First-principles data

an isolated pair of neutral Sn and Re atoms, lowest electronic state found, head-on collision, by centre-of-mass energy | scalar-relativistic PBE0 (remark: not checked against measurements) | distance of closest approach r0 at E = 300 eV: 0.990 Å | distance of closest approach r0 at E = 1000 eV: 0.744 Å | distance of closest approach r0 at E = 3000 eV: 0.549 Å
an isolated pair of neutral Mg and Br atoms, lowest electronic state found, head-on collision, by centre-of-mass energy | scalar-relativistic Hartree-Fock (remark: not checked against measurements) | distance of closest approach r0 at E = 1 eV: 1.798 Å | distance of closest approach r0 at E = 3 eV: 1.704 Å | distance of closest approach r0 at E = 10 eV: 1.516 Å | distance of closest approach r0 at E = 30 eV: 1.259 Å | distance of closest approach r0 at E = 100 eV: 0.935 Å | distance of closest approach r0 at E = 1000 eV: 0.4756 Å
isolated neutral Ga–Ta diatomic system, energies in the center-of-mass system, collision at zero impact parameter, lowest state found | scalar-relativistic Hartree-Fock (remark: not checked against measurements; lacks spin-orbit coupling, which matters here) | distance of closest approach r0 at E = 1 eV: 2.095 Å | distance of closest approach r0 at E = 3 eV: 1.943 Å | distance of closest approach r0 at E = 10 eV: 1.693 Å | distance of closest approach r0 at E = 30 eV: 1.413 Å | distance of closest approach r0 at E = 100 eV: 1.122 Å
isolated neutral Ga–Tc diatomic system, energies in the center-of-mass system, collision at zero impact parameter, lowest state found | scalar-relativistic MP2 (remark: not checked against measurements) | distance of closest approach r0 at E = 1000 eV: 0.614 Å | distance of closest approach r0 at E = 3000 eV: 0.4403 Å
an isolated pair of neutral N and Kr atoms, lowest electronic state found, head-on collision, by centre-of-mass energy | scalar-relativistic LDA (remark: not checked against measurements) | distance of closest approach r0 at E = 1000 eV: 0.4033 Å | distance of closest approach r0 at E = 3000 eV: 0.2559 Å
isolated neutral Cu–Os diatomic system, energies in the center-of-mass system, collision at zero impact parameter, lowest state found | scalar-relativistic CCSD(T) (remark: not checked against measurements; lacks spin-orbit coupling, which matters here) | distance of closest approach r0 at E = 1 eV: 1.871 Å | distance of closest approach r0 at E = 30 eV: 1.340 Å | distance of closest approach r0 at E = 100 eV: 1.087 Å
isolated neutral Nb–Xe diatomic system, energies in the center-of-mass system, collision at zero impact parameter, lowest state found | scalar-relativistic MP2 (remark: not checked against measurements) | distance of closest approach r0 at E = 1 eV: 2.366 Å | distance of closest approach r0 at E = 3 eV: 2.152 Å | distance of closest approach r0 at E = 10 eV: 1.874 Å | distance of closest approach r0 at E = 30 eV: 1.590 Å | distance of closest approach r0 at E = 100 eV: 1.268 Å | distance of closest approach r0 at E = 300 eV: 0.979 Å
isolated neutral Ga–Kr diatomic system, energies in the center-of-mass system, collision at zero impact parameter, lowest state found | scalar-relativistic Hartree-Fock (remark: not checked against measurements) | distance of closest approach r0 at E = 1 eV: 2.516 Å | distance of closest approach r0 at E = 3 eV: 2.109 Å | distance of closest approach r0 at E = 10 eV: 1.711 Å | distance of closest approach r0 at E = 30 eV: 1.391 Å | distance of closest approach r0 at E = 100 eV: 1.067 Å | distance of closest approach r0 at E = 300 eV: 0.819 Å
isolated neutral Zn–Tc diatomic system, energies in the center-of-mass system, collision at zero impact parameter, lowest state found | scalar-relativistic ωB97M-V (remark: not checked against measurements) | distance of closest approach r0 at E = 1000 eV: 0.610 Å | distance of closest approach r0 at E = 3000 eV: 0.4355 Å
isolated neutral As–Ru diatomic system, energies in the center-of-mass system, collision at zero impact parameter, lowest state found | scalar-relativistic PBE0 (remark: not checked against measurements) | distance of closest approach r0 at E = 1 eV: 1.753 Å | distance of closest approach r0 at E = 3 eV: 1.681 Å | distance of closest approach r0 at E = 10 eV: 1.536 Å | distance of closest approach r0 at E = 30 eV: 1.346 Å | distance of closest approach r0 at E = 100 eV: 1.105 Å | distance of closest approach r0 at E = 300 eV: 0.866 Å
isolated neutral V–Rh diatomic system, energies in the center-of-mass system, collision at zero impact parameter, lowest state found | scalar-relativistic PBE0 (remark: not checked against measurements) | distance of closest approach r0 at E = 1000 eV: 0.595 Å | distance of closest approach r0 at E = 3000 eV: 0.4113 Å
isolated neutral Ne–Si diatomic system, energies in the center-of-mass system, collision at zero impact parameter, lowest state found | scalar-relativistic Hartree-Fock (remark: not checked against measurements) | distance of closest approach r0 at E = 1 eV: 1.939 Å | distance of closest approach r0 at E = 3 eV: 1.568 Å | distance of closest approach r0 at E = 10 eV: 1.241 Å | distance of closest approach r0 at E = 30 eV: 1.003 Å | distance of closest approach r0 at E = 100 eV: 0.774 Å | distance of closest approach r0 at E = 300 eV: 0.559 Å
isolated neutral Cl–Ru diatomic system, energies in the center-of-mass system, collision at zero impact parameter, lowest state found | scalar-relativistic ωB97M-V (remark: not checked against measurements) | distance of closest approach r0 at E = 1 eV: 1.680 Å | distance of closest approach r0 at E = 3 eV: 1.615 Å | distance of closest approach r0 at E = 10 eV: 1.468 Å | distance of closest approach r0 at E = 30 eV: 1.262 Å | distance of closest approach r0 at E = 100 eV: 1.012 Å | distance of closest approach r0 at E = 300 eV: 0.793 Å
isolated neutral Sr–Sr diatomic system, energies in the center-of-mass system, collision at zero impact parameter, lowest state found | scalar-relativistic Hartree-Fock (remark: not checked against measurements) | distance of closest approach r0 at E = 1000 eV: 0.638 Å | distance of closest approach r0 at E = 3000 eV: 0.4559 Å
isolated neutral F–Na diatomic system, energies in the center-of-mass system, collision at zero impact parameter, lowest state found | scalar-relativistic LDA (remark: not checked against measurements) | distance of closest approach r0 at E = 1 eV: 1.312 Å | distance of closest approach r0 at E = 3 eV: 1.265 Å | distance of closest approach r0 at E = 10 eV: 1.150 Å | distance of closest approach r0 at E = 30 eV: 0.963 Å | distance of closest approach r0 at E = 100 eV: 0.668 Å | distance of closest approach r0 at E = 300 eV: 0.4761 Å
an isolated pair of neutral Fe and Ta atoms, lowest electronic state found, head-on collision, by centre-of-mass energy | scalar-relativistic PBE0 (remark: not checked against measurements) | distance of closest approach r0 at E = 300 eV: 0.836 Å | distance of closest approach r0 at E = 1000 eV: 0.635 Å | distance of closest approach r0 at E = 3000 eV: 0.4604 Å